Computed values

According to r2SCAN meta-GGA, CaRh₃Sb₂ in C2/m has a computed E_gap with SO coupling of 0.00 eV.
At the r2SCAN meta-GGA level, Ti₄Pt₂Ga₅ in P2/m shows a computed E_gap with SO coupling of 0.00 eV.
According to r2SCAN meta-GGA, Sc₄WRu₅ in P4/mmm has a computed E_gap with SO coupling of 0.00 eV.
According to HSE06 hybrid DFT, SrSnTe₃ in Pnma has a computed E_gap with SO coupling of 0.00 eV.
According to r2SCAN meta-GGA, Ba2MgAu4Ge3 in P-4m2 has a computed E_gap with SO coupling of 0.00 eV.
At the r2SCAN meta-GGA level, YPdPtSn in F4̄3m shows a computed E_gap with SO coupling of 0.00 eV.
At the r2SCAN meta-GGA level, Ni₆SnTeSe in I4mm shows a computed E_gap with SO coupling of 0.00 eV.
According to r2SCAN meta-GGA, Pt₃Ga₂As in Cmcm has a computed E_gap with SO coupling of 0.00 eV.